| Crystal | Symmetry | Case | Functional | Remark | Result |
|---|---|---|---|---|---|
| Ti4AuN3 | P63/mmc | B substituting for N (site 2 of 2), 16.7% B | LDA | - | electronic DOS in a window of about ±0.4 eV centered on the Fermi energy 0.504 states/eV per atom |
| IrRh2Al3 | P4/mmm | (101) surface, 11.3 Å film | r2SCAN | - | ⟨dNN⟩ 2.506 Å; slab thickness between the outermost nuclei 10.12 Å; min. internuclear distance 2.434 Å |
| triclinic TlHgInBrCl5 | #1 | - | r2SCAN | - | mean nearest-neighbour (NN) distance of bromine for a coordination number of 2 2.711 Å |
| trigonal molybdenum nitride MoN | #156 | iron on the molybdenum site (Fe_Mo), sublattice concentration 1/18 | r2SCAN | - | electronic DOS in a window of about ±0.4 eV centered on the Fermi energy 0.518 states/eV per atom; spin polarization around the Fermi energy -6.16 %; net magnetic moment of the simulation cell (spin only) 3.172 μ_B; maximum spin magnetic moment on a single atom 3.275 μ_B |
| monoclinic Cu2ZnSiS3Se (010) surface | #8 | 3.7 Å slab | r2SCAN | - | calculated min. direct gap 2.522 eV |
| tetragonal Pd5Zn4Al intermetallic | #123 | (110) facet, 8.6 Å slab | HSE06 | - | calculated band-gap energy 0.0 eV |
| platinum boride PtB | - | (100)-oriented film, approx. thickness 8 Å, Ni instead of the outermost Pt | HSE06 | - | vacuum work function 4.9 eV |
| rhombohedral CoCu5Al intermetallic | #160 | (11-20) facet, 5.1 Å slab | EAM (force field) | - | E_surf 1.7 J m⁻² |
| monoclinic HfZr2Se2Te4 | #8 | - | rVV10 | - | enthalpy of formation -1.0 eV per atom |
| trigonal zirconium telluride Zr5Te6 | #164 | molybdenum on the zirconium site (Mo_Zr) (site 2 of 4), sublattice concentration 1/15 | LDA | - | electronic DOS in a window of about ±0.4 eV centered on the Fermi energy 0.676 states/eV per atom |
| Ta2AlC MAX phase | #194 | beryllium on the aluminum site (Be_Al), sublattice concentration 1/8 | r2SCAN | - | a-axis length 3.072 Å; lattice parameter c 13.86 Å; avg. dopant–NN distance (12 neighbors) 2.936 Å; relative change in volume per atom -0.792 % |
| rhombohedral Y4PdAg2Ga intermetallic | #166 | (10-10) facet, 7.2 Å slab | HSE06 | - | electronic DOS in a window of about ±0.2 eV centered on the Fermi energy 0.527 states/eV per atom |
| monoclinic tantalum arsenide TaAs2 | #12 | neutral vacancy on the arsenic sublattice (V_As) (6-fold site), 36-site supercell, μ_Ta at the Ta-rich limit | HSE06 | doubtful: it includes the strain energy of another functional's geometry | E_f 2.3 eV |
| monoclinic FeAsO4 | - | nickel on the iron site (Ni_Fe), sublattice concentration 1/8 | r²SCAN+rVV10 | not the ground state; doubtful: it includes the strain energy of another functional's geometry | substitutional energy 2.4 eV |
| Ba3Au4Cu2 | C2/m | (001) surface, 8.7 Å film | r2SCAN | - | E_surf 0.5 J m⁻² |
| hexagonal YPd2Al intermetallic | #194 | neutral aluminum antisite on the yttrium site (Al_Y), supercell size: 32 atoms | HSE12s | - | electronic DOS in a window of about ±0.4 eV centered on the Fermi energy 0.446 states/eV per atom |